Ag2Te2S [No. 12] / r²SCAN+rVV10 / electrons per atom (filled shells, S 3p): 4.6 / band centre from the Fermi level (filled shells, S 3p): -3.89 eV